With r²SCAN with a full core hole, we obtain for an O atom (of a hydroxyl; neighbours Ga at 1.89 Å (which has 4 O), Zn at 2.10 Å (5 O), Zn at 2.21 Å (4 O); H at 0.977 Å; 0.98 Å from the defect) at interstitial H (charge +1; as a hydroxyl; nearest metals Zn at 2.3 Å, Ga at 2.5 Å, Ga at 2.6 Å, Zn at 2.7 Å and Ga at 3.1 Å) in amorphous In-Ga-Zn oxide (In:Ga:Zn = 1:3:6) (1 eV broadening, energy scale calibrated to ZnO's measured peak) (remark: such values missed their lab check; a learned potential made the glass) an oxygen K-edge XAS onset (0.25 Mb cross-section threshold) of 534.21 eV, an absorption-weighted mean photon energy ⟨E⟩ at the O K edge from 528 to 548 eV of 539.45 eV and an O K-edge XAS peak position (only peak) of 537.3 eV.

Calculations on Co occupying Mo sites at the (211) twin boundary of C11b MoSi2 (one solute per 0.85 nm² of GB, occupying the Mo site that is most compressed) with r2SCAN meta-GGA (remark: not checked against measurements) yield an E_seg relative to a substitutional site in bulk MoSi2 (negative if bound) of -0.43 eV.